1. SrB6 (space group Pm-3m, no. 221): r2SCAN atomic volume 10.5 Å^3/atom
2. Ca3GeP (space group Pm-3m, no. 221): PBEsol atomic volume 30.3 Å^3/atom